Calculated properties

compound; space group; system; method; remark; aluminum-27 nuclear quadrupole coupling eQV_zz/h [MHz]; net spin within the atom's Voronoi cell [electrons]
theta-alumina; -; Si-Si pair (Si(Al)–Si(Al)), charge +1, spin 1/2, on the Al site with 4 O at a mean 1.77 Å and the Al site with 4 O at a mean 1.77 Å, about Cs symmetry, nucleus: Al with 6 O at 1.85 to 1.99 Å, 3.28 Å from the atom with the most spin, mean of 2 alike; PBEsol on HSE06 geometries; this charge is never the stable one; 4.16; 0.009
wurtzite aluminum nitride; P6₃mc, #186; Mg-Mg pair (Mg(Al)–Mg(Al)), charge 0, spin 1, about Cs symmetry, nucleus: Al with 4 N at 1.87 to 1.91 Å, 2.93 Å from the atom with the most spin; r²SCAN on HSE06 geometries; -; 4.48; -0.005